Simulation summary

hybrid DFT (HSE06) predicts that a S dopant on an O site (next to 2 B) in tetragonal Ca2B2SiO7 (space group P-42_1m, tetragonal) (1 in 28) has a computed widest band gap in the vicinity of the Fermi level of 6.061 eV and a computed energy gap between occupied and unoccupied states of 6.061 eV.
hybrid DFT (HSE06) predicts that trigonal YAgAl (space group P31m, trigonal) has a DOS within ~0.4 eV of E_F of 0.467 states/eV per atom.
DFT (r2SCAN) gives the (110) surface of Ti4Ru5Ga (space group P4/mmm) (6.5 Å film) an electron work function of 4.63 eV.
DFT-PBEsol predicts that In2Al3N5 (space group R3m) has a lattice constant a of 3.257 Å and a c-axis lattice parameter of 40.45 Å.
OFR2 gives the (110) surface of TiCoNiZn (space group F-43m) (4.1 Å film) (remark: doubtful: it includes the strain energy of another functional's geometry) a surface energy of 2.02 J/m².
HISS predicts that a 2D form of HfSn2S3Se3 (remark: doubtful) has a valence band maximum below the vacuum level of 6.92 eV.
r²SCAN+SOC gives monoclinic Pd8AuIn2 (space group C2/m, monoclinic) (remark: doubtful: it includes the strain energy of another functional's geometry) an enthalpy of formation of -0.36 eV per atom.
DFT-PBEsol predicts that orthorhombic CsGaH4 (space group Pnma, orthorhombic) has a V/N of 18.1 Å3/atom.
DFT (r2SCAN) predicts that a neutral Cu-on-Sc antisite in cubic ScCoCuIn (space group F-43m, cubic) (32-atom cell) has a DOS within ~0.4 eV of E_F of 0.392 states/eV per atom, a spin polarization around the Fermi energy of -1.74 %, a net spin magnetization integrated over the cell of 13.35 μ_B and a largest single-site spin moment (m_max) of 1.794 μ_B.
mBEEF gives monoclinic Ba2HgO2Br2 (space group C2/m, monoclinic) (remark: doubtful: it includes the strain energy of another functional's geometry) an enthalpy of formation of -2.26 eV per atom.
DFT (r2SCAN) gives YLuTa2O8 (space group I-4) a harmonic average of the effective mass of holes over crystal directions of 2.042 m0 and a median of the optical transition energies of 9.263 eV.
MACE-MPA-0 (machine-learned potential) gives Rh14SiGe (space group Fmm2) a V/N of 14.0 Å3/atom.
DFT (r2SCAN) gives rhombohedral BaSrMn2F12 (space group R-3m, rhombohedral) (remark: doubtful) an average electron effective mass of 3.58 m0.
DFT (r2SCAN) gives a neutral vacant K site in rhombohedral KBi2SbO6 (space group R3, rhombohedral) (40-atom cell, from the pure elements) an E_f of 3.39 eV.
MS-B86bl gives the (11-20) trigonal ZrNb3CN3 surface (space group P3m1, trigonal) (7.6 Å film) (remark: doubtful: it includes the strain energy of another functional's geometry) a surface energy of 2.65 J/m².
DFT-PBEsol predicts that Si substituting for Al (next to 3 As and 1 P) in In3Al3PAs5 (space group Pm) (1 in 6) has an energy of substitution of 1.59 eV.